Simulation summary

DFT-r2SCAN run on BaNi₅Ga₃ (space group Cmmm) finished: formation energy = -0.29 eV atom⁻¹